Simulation summary

At the r2SCAN+rVV10 level, Sn(NMe2)4 adsorbed on bare Cu2O(111) (molecularly adsorbed at 0.81 per nm²) shows a shortest bond length between an Sn atom of the adsorbate and an O atom of the surface of 2.16 Å, a shortest bond length between an N atom of the adsorbate and an Cu atom of the surface of 1.91 Å, a maximum change in Sn–N bond length upon adsorption of 0.285 Å and a maximum change in C–N bond length upon adsorption of 0.031 Å.